Calculated properties

With r2SCAN+rVV10, we obtain for the band of the antisymmetric W-F stretch of F bonded to W (the higher in wavenumber of 2 such; 2 modes per cell) at the reacting site after the step O-WF5* + H2O → O-WF4(OH)* + HF (earlier: WF6 binds at O-H and loses F as HF) on amorphous InGaZnO₄ surface with 6.9 OH groups per nm² (1.2 nm² supercell) (remark: one small patch, and a learned potential made the glass; the product may have lower forms; less sure, as it couples to atoms that were held) a weight of the assigned motion in the band of 76 %.

With PBEsol, we obtain for the band of the O-H stretch of weakly hydrogen-bonded OH bonded to two Ir (one mode per cell) at the reacting site after the step RuCp2 → C10H9Ru* + H* (RuCp2 dissociates at a C-H bond of a ring) on iridium(111) carrying a quarter monolayer of oxygen in fcc hollows, (2×2) (1.0 nm² supercell) (remark: the product may have lower forms) a mean bond distance of the stretching bonds of 1.012 Å.

Calculations on a Sc dopant on a Hf site (Sc_{Hf}) in monoclinic hafnia (space group P2₁/c) (charge +1, spin 1, about C1 symmetry, nucleus: Sc with 7 O at 2.11 to 2.21 Å, part of the defect, 2.16 Å from the atom with the most spin) with HSE06 (remark: a lower, rearranged state exists) yield a net spin within the atom's Voronoi cell of -0.016 electrons, a s-orbital spin population in the atom's PAW sphere of -0.002 electrons, a Np↑ − Np↓ in the atom's PAW sphere of -0.003 electrons and a d-orbital spin population in the atom's PAW sphere of -0.017 electrons.

With r²SCAN, we obtain for a Pt dopant on a Nb site (Pt_{Nb}) in zeta-niobium(V) oxide a distance between Pt and its nearest neighbor O in the +2 charge state of 1.85 Å, a Pt displacement from the ideal lattice site, charge state +2 of 0.21 Å, a distance between Pt and its nearest neighbor O in the +1 charge state of 1.83 Å, a Pt displacement from the ideal lattice site, charge state +1 of 0.20 Å, a distance between Pt and its nearest neighbor O in the 0 charge state of 1.90 Å and a Pt displacement from the ideal lattice site, charge state 0 of 0.21 Å.

With rev-vdW-DF2, we obtain for solid Mg(C9H15BN)2 (C9H15BN has SMILES CC1=CB(N(C)C)C=C(C)[CH-]1) (P21/c phase, molecular solid, 2 formula units in each primitive cell) a ρ of 1.107 g/cm³, a length of the crystallographic unique axis of 10.700 Å and a wavenumber of the lowest-lying optical phonon at the Brillouin zone center of 29 1/cm.

Calculations on an As dopant on a Si site complexed with a vanadium dopant on a Si site in 4H-silicon carbide (Si_h–Si_k site pair, M(q = +2) = 0 μ_B, M(q = +1) = 1 μ_B) with r²SCAN (remark: the pair isn't bound at some charges) yield a total mass-weighted distortion ΔQ (+2/+1) of 0.62 amu^½ Å and a largest atomic displacement between the +2 and +1 charge states of 0.06 Å.

Calculations on ZrO₂:Be (Pca2₁, 3.12% cation-site substitution, 1.56% of O sites vacant for charge balance) (+2% biaxially strained (001) film, disorder represented by a single Zr₃₁BeO₆₃ SQS, concerted polarization flip, polar and spacer layers exchanging roles) with HSE06 on r2SCAN+rVV10 geometries (remark: not checked against measurements; the path passes a structure below both polar states; may be too low, as this method's own top may lie elsewhere) yield an energy barrier to polarisation reversal, ΔEb of 8.8 meV per formula unit.

Calculations on Al/H co-substituted polar orthorhombic ZrO₂, Al at 6.25% of the cation sublattice and H at 3.12% of the anion sublattice (σ = 0, Zr₃₀Al₂O₆₂H₂ SQS (one configuration), monodomain, direction 1 = longest axis, direction 3 = +P defined from the fluorite structure) with r²SCAN (remark: not checked against measurements) yield a C11 of 328 GPa, a C22 of 372 GPa, a C33 of 360 GPa, a C23 of 124 GPa, a C13 of 98 GPa and a C12 of 129 GPa.

Calculations on wz-GaN:Be,Si with 4.17% Be and 4.17% Si as percentages of all cation sites (unstressed, one Ga₄₄Be₂Si₂N₄₈ SQS, +P to −P along the lowest unconstrained path located, 48 f.u. switched) with LDA (remark: not checked against measurements) yield an energy barrier to polarisation reversal, ΔEb of 118.7 meV per formula unit.

Calculations on a vacant O site with H introduced at the defect near the boundary between SiO₂ and (001)-oriented Si (distance from interface 1 into the amorphous SiO₂: 0.5 Å) with HSE06 (remark: one site in one model; shallow levels aren't counted) yield a stable charge state at the Si VBM of 1 e and a stable charge q with the Fermi energy at the bottom of the Si conduction band of -1 e.

Calculations on the solution-phase (water) oxidation of the Si-C bond of Si(OH)₂F-CH₃, a low-k organosilicate cluster model, by ethaneperoxoic acid (stepwise oxidative pathway, 1 M etchant, 3 added explicit waters) with ωB97M-V/SMD//B3LYP-D4 (remark: this method missed its lab check; B3LYP-D4 and ωB97M-V disagree, so the saddle may be misplaced; probably too high, as this functional overestimates saddles with a long O-O bond) yield an activation free energy at 25 °C (largest rise from the reactants or any earlier minimum) of 152.1 kJ mol⁻¹, a log10 of the Eyring rate constant per bond (s⁻¹) at 25 °C and 1 M etchant of -13.8 and a log10 of the dilute-limit bimolecular TST rate constant per bond in M⁻¹ s⁻¹ at 25 °C of -13.8.

Calculations on a single Pt adatom on Cu(111) under 3% of biaxial tension with transition-state theory on PBEsol with r2SCAN+rVV10's prefactor (remark: not checked against measurements; only a scale, as the barrier is under 3 kT) yield a single-path hopping rate in the most favourable direction at 25 °C of 1.6e+11 s⁻¹, a single-path hopping rate in the most favourable direction at 100 °C of 2.6e+11 s⁻¹, a single-path hopping rate in the most favourable direction at 250 °C of 4.7e+11 s⁻¹ and a single-path hopping rate in the most favourable direction at 400 °C of 6.5e+11 s⁻¹.

Calculations on an O atom (bonded to 4 Al at 1.78 to 2.16 Å; 5.2 Å into the amorphous Al2O3 from the electrode's outer plane) in a stack of amorphous Al₂O₃ layer between (001)-oriented TaN electrodes with LAK ΔSCF on r2SCAN geometries (remark: atoms' shifts narrowly missed their lab check; one small model of the interface; the stack has a lower, rebuilt form; the oxide's binding energies are probably too high) yield an O 1s BE (vs. EF, calibrated to one measured line) of 533.37 eV.

With r2SCAN+rVV10, we obtain for the reaction O-H* + O-GeI3* → (O)2GeI2* + HI (later ligand exchange; following O-H* + GeI4 → O-GeI3* + HI; the grafted Ge is bonded to one O of the surface) on amorphous SiO₂ with a surface OH concentration of 4.1 per nm² (surface cell area 1.45 nm²) (remark: one patch of a glass that a learned potential made) a transition-state interatomic distance of the H–I bond made in the reaction of 2.12 Å, a transition-state interatomic distance of the Ge–O bond made in the reaction of 1.93 Å, a R(O-H) in the transition-state geometry, bond broken of 1.06 Å, a R(Ge-I) in the transition-state geometry, bond broken of 3.40 Å and a lower bound on the imaginary mode frequency at the first-order saddle point of 43 1/cm.

Calculations on CuPd (space group Pm3̄m) (under uniaxial tension along [111], all other stress components relaxed) with r²SCAN (remark: not checked against measurements; in r2SCAN an instability sets in before the peak) yield a critical engineering strain εc at peak tensile stress of 20 %.

With binary-encounter-Bethe (BEB) theory on G0W0 levels//ωB97X-D3(BJ), we obtain for gaseous AlClBr (name: bromochloroaluminium) (remark: this method missed its lab check) a peak electron-impact total ionization cross section (TICS) of 10.9 Å².

With CCSD(T)//PBE0-D3(BJ), we obtain for the gas-phase reaction AlCl2(O2CH) → AlCl2 + O2CH (remark: not checked against measurements; a large T1 diagnostic; the program warned about an electronic state) a ΔH_diss(298 K) of the bond of 578.3 kJ mol⁻¹.

With r2SCAN on r2SCAN+rVV10 geometries, we obtain for the adsorbed product of the step N-WCl4* + N2H4 → N-WCl3(NHNH2)* + HCl (earlier: WCl5 binds at N-H and loses Cl as HCl) on β-Si3N4(0001) with 6.0 NH2 and 6.0 NH per nm² (coverage 0.67 per nm²) (remark: the product may have lower forms) a ΔE_vac (adsorbate-covered minus adsorbate-free surface) of 1.41 eV.

With r²SCAN, we obtain for an O atom (bonded to 2 In and 2 Zn at 1.99 to 2.28 Å) in amorphous oxide with a metal composition of In:Ga:Zn = 2:1:3 (quenched sample no. 4, free of defects) (remark: such values missed their lab check; a learned potential made the glass) an oxygen-17 quadrupolar coupling C_Q of 2.85 MHz and an EFG asymmetry parameter η of 0.20.

Calculations on an O-vacancy center near the interface of a nitrided SiO₂ gate dielectric on polar-oriented 4H-SiC (0.6 Å into the amorphous SiO2 from interface 2, the C face, (000-1), of 4H-SiC against nitrided SiO2, total charge 0, reaction: Si-C + H2O → Si-OH + H-C) with HSE06 (remark: one path at one site in one model; an end point may not be fully relaxed; may include a change elsewhere in the stack; the path dips below its start; not checked against measurements) yield a forward activation energy of 0.65 eV and an energy difference between final and initial states, E_f − Ei of -1.37 eV.

Calculations on the reaction Rh(hfac)(CO)2(g) + NH3(g) → Rh(s) + 2 CF3CHO(g) + HCN(g) + 2 CO(g) + 1/2 H2(g) (hfac: hexafluoroacetylacetonate) with rev-vdW-DF2 (remark: this method missed its lab check, putting depositions too far uphill) yield an electronic contribution to the reaction energy of 4.22 eV, a Gibbs reaction energy at 200 °C, all gases at 1 bar each of 1.06 eV, a Gibbs reaction energy at 300 °C, all gases at 1 bar each of 0.49 eV and a Gibbs reaction energy at 400 °C, all gases at 1 bar each of -0.08 eV.

With r2SCAN-D4/SMD//B3LYP-D4, we obtain for HF attack on a Ti(OH)₃-OTi(OH)₃ cluster representing TiO₂ with Ti–O bond rupture in aqueous medium (microsolvated by 3 extra waters, 1 mol/L etchant, metal binds the entering ligand first) (remark: this method missed its lab check; the metal has fewer neighbors than in many solids, so may react far more easily than its film; the metal may hold too few waters; ωB97M-V's barriers on metals are below measured ones; forms with a further bridge, which can be much lower, were left out) an activation free energy at 25 °C (largest rise from the reactants or any earlier minimum) of 54.6 kJ mol⁻¹ and a log10 of the Eyring rate constant per bond (s⁻¹) at 25 °C and 1 M etchant of 3.2.

With HSE06 on r2SCAN geometries, we obtain for an O atom (bonded to 3 In and 1 Zn; 3.56 Å from the defect) at interstitial H (charge +1; as a hydroxyl; nearest metals Zn at 2.5 Å, Zn at 2.5 Å, Zn at 2.5 Å, Zn at 2.6 Å and Zn at 2.8 Å) in amorphous oxide with a metal composition of In:Ga:Zn = 5:1:6 (remark: such values missed their lab check; a learned potential made the glass; includes a lasting rearrangement of the glass) an oxygen-17 quadrupolar coupling C_Q of -1.86 MHz.

With LAK ΔSCF on r2SCAN geometries, we obtain for a Ga atom (neighbours O at 1.84, 1.85, 1.85 and 1.88 Å; nearest metal In at 3.06 Å) in amorphous oxide with a metal composition of In:Ga:Zn = 4:1:1 (quenched sample no. 7, free of defects) (remark: not checked against measurements; a learned potential made the glass) a gallium 2p core-level binding energy minus its mean value in the film without defects of 0.15 eV.

Calculations on a C atom (in C4F3; bonded to 2 C and F) of reacted hexafluorobutadiene (split into 3 × F (on La) and C4F3 (on La and O)) on bare hexagonal La₂O₃(0001) surface (θ = 0.83 nm⁻²) with r2SCAN+rVV10 (remark: other products may be lower) yield a length of the shortest carbon–carbon bond of 1.30 Å, a length of the longest carbon–carbon bond of 1.46 Å, a length of the C–F bond of 1.36 Å and a Δz above the uppermost heavy atom of the adsorbate-free surface of 3.0 Å.

With r²SCAN, we obtain for a Ga atom (neighbours O at 1.87, 1.87 and 1.87 Å; H at 1.52 Å; nearest metal Ga at 2.94 Å; 1.52 Å from the defect) at an O vacancy holding one H (charge -1; as H on metal; the missing O was bonded to 3 Ga; nearest metals Ga at 1.6 Å, Ga at 1.9 Å, Ga at 2.1 Å, Ga at 3.2 Å and Ga at 3.4 Å) in amorphous Ga2O3 (remark: not checked against measurements; a learned potential made the glass; metals trap two of the electrons; without the cell's charged background, about 0.2 eV higher per unit of positive charge; with the core hole its sign may differ) an initial-state ΔBE(Ga 1s) vs. the Ga mean in the defect-free film of -0.14 eV and a Ga 1s binding energy shift in the initial-state approximation, relative to the same atom without the defect of -0.35 eV.

Calculations on gaseous Ga(NMe2)2 (name: bis(dimethylamido)gallium) with binary-encounter-Bethe (BEB) theory on Hartree-Fock orbitals with an ωB97M-V threshold (remark: this method missed its lab check) yield a peak electron-impact total ionization cross section (TICS) of 18.5 Å².

Calculations on a Si atom (in C3H9Si; bonded to 3 C, and to O of the surface) of reacted SiMe3Cl (split into C3H9Si (on O) and Cl (on Y)) on fluorinated (111) surface of cubic bixbyite Y₂O₃ with 3.1 bridging F atoms per nm² (θ = 0.52 nm⁻²) with PBEsol ΔSCF on r2SCAN+rVV10 geometries (remark: not checked against measurements; other products may be lower) yield a Si 2p3/2 photoelectron line shift in binding energy, with Si coordinated to 3 C and one Cl in TMCS vapor set to zero of -1.08 eV.

With r2SCAN ΔSCF on r2SCAN+rVV10 geometries, we obtain for a Br atom (bonded to Si, and to Ru of the surface; one of 3 alike) of intact adsorbed SiBr4 on adsorbate-free Ru(0001) (θ = 0.99 nm⁻²) (remark: not checked against measurements; at best metastable, as a reacted form is lower) a Br 3d5/2 BE shift (after adding the work function of the surface without adsorbates, reference: Br attached to Si in SiBr₄ vapor) of -1.31 eV, a Br 3d5/2 BE shift, initial-state part (adsorbate-free surface WF added, reference: Br bonded to Si in gas-phase SiBr₄) of 1.59 eV and an electronic relaxation part of the work-function-corrected bromine 3d5/2 XPS shift vs. Br attached to Si in SiBr₄ vapour (Φ of the adsorbate-free surface added) of -2.90 eV.

With harmonic transition-state theory on rev-vdW-DF2, we obtain for the reaction NiCp(NO)* → Ni(Cp)* + NO* on Al/Ni-terminated NiAl(110) precovered with 12.8 Al per nm² (0.94 nm² surface supercell) (remark: this method missed its lab check on clean surfaces' barriers; the surface itself rearranges; may be too fast, as any rise to the separated fragments isn't counted) a log10 of the forward rate constant in s⁻¹ at 200 °C of 4.3, a log10 of the forward rate constant in s⁻¹ at 300 °C of 5.7, a log10 of the forward rate constant in s⁻¹ at 400 °C of 6.7 and a log10 of the reaction probability per gas-surface collision at 300 °C of 0.0.

Calculations on Zr(CH₃)₂* + H* → Zr(CH₃)* + CH₄* on the Si-terminated (021) surface of ZrSi₂, indexed with axes c < a < b with rev-vdW-DF2 (remark: this method missed its lab check; the saddle is only one stage's, and another may be higher; DFT didn't follow the whole path) yield an activation barrier with respect to the separately adsorbed reactants of 1.11 eV.

With HSE06, we obtain for a Si vacancy near the interface of pseudomorphic Si on Si₀.₇₅Ge₀.₂₅(001) (d = 2.1 Å from interface 1 into Si₀.₇₅Ge₀.₂₅, NN: 4 Si) (remark: one site in one model; this method missed its lab check) an isotropic Si-29 hyperfine coupling constant of the atom with the largest spin density, charge state +1 of -282.9 MHz.